According to rev-vdW-DF2, the reaction CH3N(CH2)CH2CH2N(CH3)CH3* → CH3N(CH3)CH2CH2NCH3* + CH2* on Si-terminated CoSi2(111) (remark: not checked against measurements) has a surface reaction energy ΔE, each adsorbate in its own cell of -0.54 eV.
According to optB88-vdW//rev-vdW-DF2, CH$_{2}$CHCCH(a) → CHCHCCH(a) + H(a) on the Cu(111) facet (remark: not checked against measurements) has a surface reaction energy ΔE, each adsorbate in its own cell of 0.69 eV.
At the HSE06-D3(BJ)//r²SCAN+rVV10 level, the reaction Ru(tmm)(CO)3 → Ru(tmm)(CO)2* + CO (Ru(tmm)(CO)3 = tricarbonyl(trimethylenemethane)ruthenium) at a full inhibitor layer of 1,3-dimethylimidazol-2-ylidene (bound by IMe + H* → C5H9N2*; 0.7 per nm²) on methylated amorphous SiO$_{2}$ with 2.8 Si-CH$_{3}$/nm² and 1.4 OH/nm² (model of SiOCH) (1.45 nm² supercell) (remark: not checked against measurements; one patch of a glass that a learned potential made; the slab may have a lower form) shows a reaction energy with the products still adsorbed, referenced to the separated reactants of 0.68 eV and an overall reaction energy, separated reactants to separated products of 0.90 eV.
At the optB88-vdW//r²SCAN+rVV10 level, the reaction C4H10O3P* + H* → C4H10 + HO3P* at a full inhibitor layer of butylphosphonic acid (bound by BuPO3H2 + OH* → PC4H10O3* + H2O; 5.4 per nm²) on amorphous Al$_{2}$O$_{3}$ film surface with an areal OH density of 7.2/nm² (1.11 nm² supercell) (remark: r2SCAN+rVV10 missed its lab check on layers' densities and losses; one patch of a glass that a learned potential made; other bonds change too; the slab has a lower form) shows an energy of reaction to the adsorbed products of -1.15 eV, an E$_{rxn}$, separated final state of -0.85 eV and a by-product desorption energy of 0.30 eV.
According to rev-vdW-DF2, the decomposition of adsorbed Sc(CH$_{3}$C(CH$_{2}$)CH$_{3}$)Br$_{2}$ to adsorbed ScBr$_{2}$ and CH$_{3}$C(CH$_{2}$)CH$_{3}$ species on the Al/Sc-terminated (111) surface of Al$_{3}$Sc (remark: this method puts whole depositions too far uphill) has a surface reaction energy ΔE, each adsorbate in its own cell of 0.42 eV.
At the rev-vdW-DF2 level, the reaction CH3CH2C(C)O* → CH3CHC(C)O* + H* on Ru(10-15) (remark: not checked against measurements) shows a surface reaction energy ΔE, each adsorbate in its own cell of -0.37 eV.
At the rev-vdW-DF2 level, the reaction Ti(N(CH3)2)2(NH2)* → Ti(HN(CH3)2)(N(CH3)2)(NH)* on N/Ti-terminated TiN(100) (remark: this method puts whole depositions too far uphill) shows a surface reaction energy ΔE, each adsorbate in its own cell of 0.75 eV.
According to rev-vdW-DF2//r²SCAN+rVV10, the reaction O-H* + HfCp(NMe2)3 → O-Hf(C5H5)(NMe2)2* + HNMe2 (HfCp(NMe2)3 = (cyclopentadienyl)tris(dimethylamido)hafnium) at a full inhibitor layer of iodoethane (bound by EtI → C2H5* + I*; 1.7 per nm²) on amorphous HfO2 with 6.7 OH per nm² (1.19 nm² cell) (remark: not checked against measurements; a spectator ligand has slipped on or left its metal; one patch of a glass that a learned potential made) has a reaction energy with the products still adsorbed, referenced to the separated reactants of -0.87 eV.